DFT results

Task: estimate the PET-OMAD-S (machine-learned potential) result for Ti2NbCN2 (I4mm).
Answer: isotropic shear modulus μ (Hill approximation) 164.6 GPa, VRH Young's modulus 409.8 GPa, elastic tensor component C11 494.4 GPa, elastic tensor component C12 216.6 GPa, elastic tensor component C13 119.5 GPa and elastic tensor component C33 516.6 GPa

Task: estimate the DFT-LDA result for Ba3PbSe4 (Pm-3m).
Answer: isotropic shear modulus μ (Hill approximation) 23.66 GPa, VRH Young's modulus 60.69 GPa, largest normal-mode wavenumber at the simulation cell's Brillouin-zone center 141.3 cm^-1, Poisson's ratio (Voigt–Reuss–Hill average) 0.283, isotropic aggregate V_P 3.626 km/s and transverse sound velocity v_t of the polycrystalline aggregate 1.996 km/s

Task: estimate the DFT (PBEsol) result for SnGeO4 (I-4m2) (-1.5% biaxial strain parallel to (100)).
Answer: isotropic shear modulus μ (Hill approximation) 62.40 GPa, VRH Young's modulus 167.4 GPa, elastic strain energy 5.849 meV atom⁻¹, mean in-plane normal stress in the tension-positive convention -5.076 GPa and Poisson's ratio (Voigt–Reuss–Hill average) 0.342

Task: estimate the PET-OMAD-S (machine-learned potential) result for TiTa2Ru3 (P4/mmm).
Answer: isotropic shear modulus μ (Hill approximation) 73.01 GPa, VRH Young's modulus 198.9 GPa, elastic tensor component C11 344.4 GPa, elastic tensor component C12 148.8 GPa, elastic tensor component C13 219.1 GPa and elastic tensor component C33 300.8 GPa

Task: estimate the PET-OMat-S (machine-learned potential) result for TiMoN2 (P63/mmc).
Answer: isotropic shear modulus μ (Hill approximation) 204.2 GPa, VRH Young's modulus 500.6 GPa, elastic tensor component C11 519.8 GPa, elastic tensor component C12 154.6 GPa, elastic tensor component C13 177.3 GPa and elastic tensor component C33 716.5 GPa

Q: What does PET-OMAD-S (machine-learned potential) give for Al2PAs (P3m1)?
A: The isotropic shear modulus μ (Hill approximation) is 37.78 GPa, the VRH Young's modulus is 96.89 GPa, the elastic tensor component C11 is 130.2 GPa, the elastic tensor component C12 is 55.10 GPa, the elastic tensor component C13 is 37.26 GPa and the elastic tensor component C33 is 147.9 GPa.

Q: What does PET-OMAD-S (machine-learned potential) give for CaGaGeH (P3m1)?
A: The isotropic shear modulus μ (Hill approximation) is 33.35 GPa, the VRH Young's modulus is 82.99 GPa, the elastic tensor component C11 is 130.9 GPa, the elastic tensor component C12 is 46.58 GPa, the elastic tensor component C13 is 27.08 GPa and the elastic tensor component C33 is 62.81 GPa.

Task: estimate the DFT (PBEsol) result for SiSn (P-6m2) (-0.8% biaxial strain in the (0001) plane).
Answer: isotropic shear modulus μ (Hill approximation) 37.67 GPa, VRH Young's modulus 94.73 GPa, elastic tensor component C11 124.3 GPa, elastic tensor component C12 41.70 GPa, elastic tensor component C13 27.57 GPa and elastic tensor component C33 143.1 GPa

Q: What does PET-OMAD-S (machine-learned potential) give for In2AlSbAs2 (I-4m2)?
A: The isotropic shear modulus μ (Hill approximation) is 23.17 GPa, the VRH Young's modulus is 60.43 GPa, the elastic tensor component C11 is 86.46 GPa, the elastic tensor component C12 is 26.29 GPa, the elastic tensor component C13 is 41.50 GPa and the elastic tensor component C33 is 71.24 GPa.

Q: What does PET-OMAD-S (machine-learned potential) give for rock salt RbBr (Fm-3m)?
A: The isotropic shear modulus μ (Hill approximation) is 6.79 GPa, the VRH Young's modulus is 17.24 GPa, the elastic tensor component C11 is 31.14 GPa, the elastic tensor component C12 is 3.11 GPa, the elastic tensor component C44 is 3.99 GPa and the Poisson's ratio (Voigt–Reuss–Hill average) is 0.269.
Experiment gives it a shear modulus of 6.5 GPa (298 K, Hill average of single-crystal elastic constants, ultrasonic), a Young's modulus of 17 GPa (polycrystal, 298 K), a C11 of 31.85 GPa (rock salt, single crystal), a C12 of 4.95 GPa (NaCl structure, single crystal, 298 K, adiabatic, ultrasonic), a C44 of 3.802 GPa (fcc, single crystal, 300 K, adiabatic, ultrasonic) and a Poisson's ratio of 0.298 (NaCl structure, polycrystal, 298 K, Voigt-Reuss-Hill average of single-crystal constants, from single-crystal elastic constants).

Q: What does PET-OMAD-S (machine-learned potential) give for pyrite-type RuSe2 (external pressure of 4.5 GPa)?
A: The isotropic shear modulus μ (Hill approximation) is 108.0 GPa, the VRH Young's modulus is 266.8 GPa, the elastic tensor component C11 is 350.1 GPa, the elastic tensor component C12 is 77.56 GPa, the elastic tensor component C44 is 92.32 GPa and the Poisson's ratio (Voigt–Reuss–Hill average) is 0.236.

Task: estimate the PET-OMat-S (machine-learned potential) result for GaAlP2 (P-4m2).
Answer: isotropic shear modulus μ (Hill approximation) 48.44 GPa, VRH Young's modulus 120.4 GPa, elastic tensor component C11 151.6 GPa, elastic tensor component C12 27.33 GPa, elastic tensor component C13 55.36 GPa and elastic tensor component C33 123.0 GPa